First-principles data

* rhombohedral Ag2ReI6 (#148): r2SCAN+rVV10 gain of a non-collinear order over the lowest collinear one 1.4 meV per magnetic atom, gain of a non-collinear order with the crystal held 1.4 meV per magnetic atom, gain of a non-coplanar order over the lowest flat or collinear one 0.0 meV per magnetic atom, gain of the lowest order found, collinear or not, over the try's own 1.4 meV per magnetic atom, angle between the nearest spins that lie on no one line 120 °, net moment per magnetic atom with spins free to turn 0.00 μB
* monoclinic Fe3CrO6 (#8): r2SCAN+U gain of a non-collinear order over the lowest collinear one 9.3 meV per magnetic atom, gain of a non-collinear order with the crystal held 7.0 meV per magnetic atom, gain of a non-coplanar order over the lowest flat or collinear one 0.0 meV per magnetic atom, gain of the lowest order found, collinear or not, over the try's own 9.3 meV per magnetic atom, angle between the nearest spins that lie on no one line 87 °, net moment per magnetic atom with spins free to turn 0.38 μB
* monoclinic FeOsO4 (#13): r2SCAN meta-GGA gain of a non-collinear order over the lowest collinear one 0.0 meV per magnetic atom, gain of a non-collinear order with the crystal held 0.0 meV per magnetic atom, gain of a non-coplanar order over the lowest flat or collinear one 0.0 meV per magnetic atom, gain of the lowest order found, collinear or not, over the try's own 0.0 meV per magnetic atom, net moment per magnetic atom with spins free to turn 1.00 μB, magnetisation with spins free to turn 0.37 T
* tetragonal AcMnGe (#129): r2SCAN meta-GGA gain of a non-collinear order over the lowest collinear one 0.0 meV per magnetic atom, gain of a non-collinear order with the crystal held 0.0 meV per magnetic atom, gain of a non-coplanar order over the lowest flat or collinear one 0.0 meV per magnetic atom, gain of the lowest order found, collinear or not, over the try's own 0.0 meV per magnetic atom, net moment per magnetic atom with spins free to turn 0.00 μB, magnetisation with spins free to turn 0.00 T
* monoclinic KAgIrF7 (#15): r2SCAN meta-GGA gain of a non-collinear order over the lowest collinear one 0.0 meV per magnetic atom, gain of a non-collinear order with the crystal held 0.0 meV per magnetic atom, gain of a non-coplanar order over the lowest flat or collinear one 0.0 meV per magnetic atom, gain of the lowest order found, collinear or not, over the try's own 0.0 meV per magnetic atom, net moment per magnetic atom with spins free to turn 0.00 μB, magnetisation with spins free to turn 0.00 T
* tetragonal Mn2Ir2Al (#139): r2SCAN meta-GGA gain of a non-collinear order over the lowest collinear one 4.8 meV per magnetic atom, gain of a non-collinear order with the crystal held 4.0 meV per magnetic atom, gain of a non-coplanar order over the lowest flat or collinear one 0.0 meV per magnetic atom, gain of the lowest order found, collinear or not, over the try's own 4.8 meV per magnetic atom, angle between the nearest spins that lie on no one line 116 °, net moment per magnetic atom with spins free to turn 0.00 μB
* monoclinic Li2MnSiO4 (#7): r2SCAN+U gain of a non-collinear order over the lowest collinear one 0.0 meV per magnetic atom, gain of a non-collinear order with the crystal held 0.0 meV per magnetic atom, gain of a non-coplanar order over the lowest flat or collinear one 0.0 meV per magnetic atom, gain of the lowest order found, collinear or not, over the try's own 0.0 meV per magnetic atom, net moment per magnetic atom with spins free to turn 0.00 μB, magnetisation with spins free to turn 0.00 T
* Hf2Re3Fe (P63/mmc): r2SCAN meta-GGA gain of a non-collinear order over the lowest collinear one 0.0 meV per magnetic atom, gain of a non-collinear order with the crystal held 0.0 meV per magnetic atom, gain of a non-coplanar order over the lowest flat or collinear one 0.0 meV per magnetic atom, gain of the lowest order found, collinear or not, over the try's own 0.0 meV per magnetic atom, net moment per magnetic atom with spins free to turn 0.00 μB, magnetisation with spins free to turn 0.00 T
* tetragonal YMnSi (#129): r2SCAN meta-GGA gain of a non-collinear order over the lowest collinear one 0.0 meV per magnetic atom, gain of a non-collinear order with the crystal held 0.0 meV per magnetic atom, gain of a non-coplanar order over the lowest flat or collinear one 0.0 meV per magnetic atom, gain of the lowest order found, collinear or not, over the try's own 0.0 meV per magnetic atom, net moment per magnetic atom with spins free to turn 0.00 μB, magnetisation with spins free to turn 0.00 T